First-principles data

With HSEsol, we obtain for the (100) facet of SrY4Se5 [C2/m] (11.8 Å slab) a DOS within ~0.2 eV of E_F of 0.336 states/eV per atom.
Calculations on the (101) surface of Au5Cu4Ge [P4/mmm] (9.2 Å film) with vdW-DF (remark: doubtful: it includes the strain energy of another functional's geometry) yield a γ_surf of 1.2 J m⁻².